First-principles data

Within mBEEF, CoPS (space group Pmn2_1) (remark: doubtful: it includes the strain energy of another functional's geometry) is found to have a formation energy per atom of -0.60 eV atom⁻¹.